At the r2SCAN meta-GGA level, an O atom (bonded to 2 In and 1 Ga; 2.41 Å from the defect) at an O vacancy with one H 2.7 Å away (charge -1; as H on metal; the missing O was bonded to 1 In and 2 Ga; the metals nearest to the vacant site are Ga at 0.8 Å, In at 2.3 Å, Ga at 2.8 Å, Ga at 3.2 Å and Ga at 3.5 Å) in In-Ga-O in the amorphous phase (In:Ga at. ratio 1:2) (remark: such values missed their lab check; a learned potential made the glass; metals trap two of the electrons, and in HSE06 such forms are almost never as stable as charge +1) shows a C_Q(¹⁷O) of -3.57 MHz and a η_Q of 0.76.

At the HSE06 on r2SCAN geometries level, an O atom (neighbours Ga at 1.81 Å (which has 4 O), Ga at 1.86 Å (5 O), In at 2.35 Å (6 O); 2.6 Å from the defect) at interstitial H (charge -1; as H on metal; nearest metals In at 1.8 Å, In at 1.9 Å, In at 2.7 Å, In at 3.0 Å and Zn at 3.2 Å) in amorphous multicomponent oxide with In, Ga and Zn cations in a mole ratio of 3:2:1 (remark: such values missed their lab check; a learned potential made the glass; usually not the lowest form at this charge) shows a C_Q(¹⁷O) of -4.64 MHz and a η_Q of 0.60.

At the HSE06 on r2SCAN geometries level, an O atom (bonded to 1 Ga and 2 Zn; 3.61 Å from the defect) at an O vacancy holding one H (charge +1; as H on metal; the missing O was bonded to 2 Ga and 1 Zn; nearest metals Ga at 1.8 Å, Ga at 1.8 Å, Zn at 2.6 Å, Zn at 3.2 Å and Ga at 3.4 Å) in amorphous In-Ga-Zn oxide (In:Ga:Zn = 1:3:6) (remark: such values missed their lab check; a learned potential made the glass) shows a C_Q(¹⁷O) of 4.48 MHz.